Compound & Case & Functional & Remark & Base-10 logarithm of the defect diffusion coefficient (cm²/s) across [$\bar{1}$10] at 300 °C \\
\hline
adsorbed tungsten atom on the Si/W-terminated (110) facet of WSi$_{2}$ in the C11b structure & unreconstructed & RPBE + transition-state theory with r2SCAN vibrations & the same calculation in r2SCAN missed its lab check on pure metals' adatoms; its lowest form is W on Si's site plus Si adatom; this ideal face wouldn't be stable in equilibrium & -21.3 \\